Simulation summary

1. ZnSiPSb [Cc, #9]: PBEsol enthalpy of formation -0.10 eV/atom
2. Ba2H2O2BrCl [P3m1, #156], superlattice, 1/1 stacking: r²SCAN enthalpy of formation -2.30 eV/atom
3. La2Pd2Ag [Cmmm, #65]: PBEsol enthalpy of formation -0.63 eV/atom
4. HfZrTi2Te8 [P2_1/m, #11], superlattice, 2/2 stacking: vdW-DF2 (remark: doubtful: it includes the strain energy of another functional's geometry) enthalpy of formation -0.70 eV/atom
5. Hg5ZnSeSTe4 [P3m1, #156], superlattice, 1/1 stacking: SCAN (remark: doubtful: it includes the strain energy of another functional's geometry) enthalpy of formation -0.21 eV/atom
6. CrV2C [Cmcm]: PBEsol enthalpy of formation -0.26 eV/atom
7. Ba3Ca3S5 [C2/m, #12], superlattice, 2/2 stacking: SCAN+rVV10 (remark: doubtful: it includes the strain energy of another functional's geometry) enthalpy of formation -2.17 eV/atom
8. Ti3Hf [P6_3/mmc, #194]: SCAN (remark: doubtful: it includes the strain energy of another functional's geometry) enthalpy of formation 0.01 eV/atom
9. Ag6InSn [Cmme], 2 + 2 superlattice: PET-OMat-S (machine-learned potential) enthalpy of formation -0.03 eV/atom
10. WRe4Al [F-43m, #216]: HSE06 enthalpy of formation 0.29 eV/atom
11. Ta4MnP [P4/mcc]: PBEsol enthalpy of formation -0.40 eV/atom
12. LaScPd2In2 [P-3m1, #164]: PBEsol enthalpy of formation -0.72 eV/atom
13. LaFeGe [P4/nmm, #129]: AM05 (remark: doubtful: it includes the strain energy of another functional's geometry) enthalpy of formation -0.50 eV/atom
14. ZrSnSe4 [I-4]: PBEsol enthalpy of formation -0.58 eV/atom
15. LaSF [P4/nmm, #129]: r²SCAN enthalpy of formation -3.49 eV/atom
16. TiSiO4 [I4_1md, #109]: PBEsol enthalpy of formation -2.91 eV/atom
17. Ti2GaO [P6_3/mmc, #194]: SevenNet-0 (machine-learned potential) enthalpy of formation -1.40 eV/atom
18. Fe2Pt3Co [P4/mmm, #123]: PBEsol enthalpy of formation -0.15 eV/atom
19. TiTaMoCo [Imm2, #44]: MACE-MPA-0 (machine-learned potential) enthalpy of formation -0.09 eV/atom
20. TiAu2 [P6/mmm, #191]: HSE06 (remark: doubtful: it includes the strain energy of another functional's geometry) enthalpy of formation -0.26 eV/atom
21. MnFeCo2Si2 [Pmc21], 1 + 1 superlattice: HSE06 (remark: doubtful) enthalpy of formation -0.29 eV/atom
22. Cd2HgSe2Te [Imm2, #44]: PBEsol+D3 enthalpy of formation -0.31 eV/atom
23. KGaOS [Pmm2, #25]: PBEsol+D3(BJ) enthalpy of formation -1.32 eV/atom
24. MoSe2F [R-3m]: r²SCAN (remark: doubtful: the cell's symmetry or starting geometry may have kept it from a lower structure) enthalpy of formation -0.57 eV/atom